Calculated properties

PBEsol predicts that neutral interstitial lanthanum in tetragonal La-Pt-Sn compound LaPt₃Sn (P4mm, #99) (30-atom supercell) has a DOS within ~0.4 eV of EF of 0.472 states/eV per atom. r2SCAN predicts that an arsenic substitutional on cobalt in C15 Co₂Nb (1 out of 16) has a DOS within ~0.4 eV of EF of 1.322 states/eV per atom. r2SCAN gives C40 Si₂V (P6₄22, #181) a DOS within ~0.4 eV of EF of 0.441 states/eV per atom. HSE06 gives a titanium substitutional on vanadium (next to 8 V) in tetragonal V-Rh compound V₈Rh (I4/mmm, #139) (1 out of 24) a DOS within ~0.4 eV of EF of 0.838 states/eV per atom. LDA+SOC gives a silver substitutional on aluminum in Heusler AlNbRu₂ (Ag doping level: 25%) a DOS within ~0.4 eV of EF of 0.565 states/eV per atom. HSE06 gives a silver substitutional on rhodium in tetragonal magnesium rhodium nickel carbide (MgRh₂NiC) (P4/mmm, #123) (1 out of 12) a DOS within ~0.4 eV of EF of 0.256 states/eV per atom. r²SCAN+SOC gives a neutral vacancy on the selenium sublattice (site 2 of 2) in tetragonal Se₃SiY₄ (I4/mmm, #139) (32-atom supercell) a DOS within ~0.4 eV of EF of 0.357 states/eV per atom. LDA (VWN) gives γ-N₃Nb₄ (I4/mmm, #139) a DOS within ~0.4 eV of EF of 0.406 states/eV per atom. HSEsol gives a gold substitutional on tin in NiAs-type PtSn (1 out of 16) a DOS within ~0.4 eV of EF of 0.302 states/eV per atom. HSE06 predicts that a vanadium substitutional on niobium in Z phase (CrNNb) (V doping level: 25%) has a DOS within ~0.4 eV of EF of 0.309 states/eV per atom. v2-sregTM gives hexagonal Ag-In compound Ag₃In (P6₃/mmc, #194) (remark: doubtful) a DOS within ~0.4 eV of EF of 0.320 states/eV per atom. LDA gives Br substituting for Te (site 1 of 4) in Sn5Te7 (P-3m1) (1 in 21) a DOS within ~0.4 eV of EF of 0.494 states/eV per atom. HSE06 predicts that Co substituting for Ni (next to 2 Ir and 10 Ni) in IrNi7 (Fm-3m) (1 in 28) has a DOS within ~0.4 eV of EF of 0.317 states/eV per atom, a spin polarization near the Fermi level of -37.55 %, a total spin magnetic moment of the cell of 30.06 Bohr magnetons and a max. atomic spin moment ms of 2.352 Bohr magnetons. PBEsol predicts that a neutral P-on-Rh antisite in CaRhCoP2 (I-4m2) (25-atom cell) has a DOS within ~0.4 eV of EF of 0.574 states/eV per atom, a spin polarization near the Fermi level of 1.63 %, a total spin magnetic moment of the cell of 1.217 Bohr magnetons and a max. atomic spin moment ms of 0.563 Bohr magnetons. rev-vdW-DF2 gives trigonal palladium germanide (Pd₂Ge) (P31m, #157) a DOS within ~0.4 eV of EF of 0.239 states/eV per atom. PBEsol predicts that orthorhombic Zr-Pd compound ZrPd₈ (Immm, #71) has a DOS within ~0.4 eV of EF of 0.883 states/eV per atom. optB88-vdW predicts that Zr4C2N (Cmmm) has a DOS within ~0.4 eV of EF of 0.343 states/eV per atom. PBEsol gives a neutral vacancy on the tantalum sublattice (next to 2 Mo and 6 Ta) in cubic Ta-Mo compound Ta₇Mo (Im3̄m, #229) (32-atom supercell) a DOS within ~0.4 eV of EF of 1.083 states/eV per atom. vdW-DF3-opt1 predicts that hexagonal Fe-Co compound Fe₇Co (P6̄m2, #187) (remark: doubtful: the cells may be in different spin or electronic states, so their differences needn't come from the stated change) has a DOS within ~0.4 eV of EF of 1.375 states/eV per atom. PBEsol gives Si substituting for Ge (site 1 of 5) in Ti4GaGe7 (C2) (1 in 28) a DOS within ~0.4 eV of EF of 0.288 states/eV per atom. LDA predicts that an antimony substitutional on germanium (site 2 of 5) in triclinic tin germanide (Sn₂Ge₅) (P1̄, #2) (1 out of 20) has a DOS within ~0.4 eV of EF of 0.166 states/eV per atom. PBEsol gives neutral antisite hafnium on the iron sublattice in tetragonal Fe₂Ga₂HfIr₂Ti (P4̄m2, #115) (32-atom supercell) a DOS within ~0.4 eV of EF of 0.421 states/eV per atom, a spin polarization near the Fermi level of 25.12 %, a total spin magnetic moment of the cell of 2.013 Bohr magnetons and a max. atomic spin moment ms of 0.359 Bohr magnetons. r²SCAN-L gives neutral antisite tungsten on the ruthenium sublattice (next to 2 Mo, 8 Ru and 2 W) in hexagonal W-Mo-Ru compound WMo₃Ru₁₂ (P6̄m2, #187) (48-atom supercell) a DOS within ~0.4 eV of EF of 0.978 states/eV per atom. HSE06 predicts that a neutral vacancy on the iridium sublattice (next to 12 Ir) in cubic Ir-Pt compound Ir₇Pt (Fm3̄m, #225) (32-atom supercell) has a DOS within ~0.4 eV of EF of 0.836 states/eV per atom.